Simulation summary

amorphous Nb2O5 network, reaction Nb-O + H2 → Nb-H + H-O of one molecule with one Nb-O bond, initial state with the molecule next to one representative site: d(Nb–O) = 1.89 Å, ∠Nb–O–Nb = 139°, attacked Nb neighbors 7 O, leaving O neighbors 2 Nb / r2SCAN+rVV10 (remark: a learned potential made the glass) / net charge on the attacked Nb by Bader partitioning 2.85 e / Bader charge on the leaving O atom -1.13 e / QTAIM charge of the molecule's attacking H atom 0.00 e / AIM charge on the hydrogen atom being transferred 0.00 e